Calculated properties

[r²SCAN] amorphous InGaZnO₄ with a low mass density of 5.24 g cm⁻³, O atom (of a hydroxyl; neighbours In at 2.11 Å (which has 5 O), Zn at 2.17 Å (4 O), Zn at 2.19 Å (4 O); H at 0.973 Å; 0.97 Å from the defect) at interstitial H (charge +1; as a hydroxyl; nearest metals In at 2.6 Å, Zn at 2.7 Å, Zn at 2.7 Å, Zn at 2.7 Å and Ga at 3.3 Å) (remark: not checked against measurements; a learned potential made the glass; without the cell's charged background, about 0.2 eV higher per unit of positive charge; with the core hole its sign may differ): initial-state contribution to the O 1s binding energy shift from the average over O atoms in the defect-free film = 1.41 eV, O 1s binding energy shift in the initial-state approximation, relative to the same atom without the defect = 1.18 eV